Si(110) slab with H atoms on the remaining surface sites, band of the rock of SiH3 bonded to Si (2 modes per cell) at the reacting site before the step SiH3* → SiH* + H2(g) (at two bonded surface atoms (Si-SiH3 and Si-H)), computational cell 1.3 nm² in area; DFT-PBEsol (remark: not checked against measurements; rough, from few k-points); infrared intensity (per cell, summed over both in-plane directions): 2.9 km/mol
amorphous SiO2 slab bearing 4.1 OH per square nanometer of surface, band of the antisymmetric Si-O stretch of O bonded to two Si (one mode per cell) at the reacting site after the step O-SiHCl2* + H2O → O-SiHCl(OH)* + HCl (earlier: SiHCl3 binds at O-H and loses Cl as HCl), computational cell 1.5 nm² in area; DFT-PBEsol (remark: not checked against measurements; one small patch, and a learned potential made the glass; the product may have lower forms); infrared intensity (per cell, field normal to the surface): 280 km/mol